DFT results

Q: What does ωB97M-V/SMD//B3LYP-D4 with 12 explicit outer waters give for the aqueous equilibrium [Mn(CH2N5)(H2O)5]⁺ + CH2N5⁻ ⇌ [Mn(CH2N5)2(H2O)4] + H2O (ligand, in any protonation state: 5-aminotetrazolate) (remark: this method missed its lab check; the method's mean absolute error on like measurements is 2.5 log units)?
A: The common logarithm of the equilibrium binding constant at 25 °C is 2.2 and the Δ_rG° at 25 °C is -12.6 kJ mol⁻¹.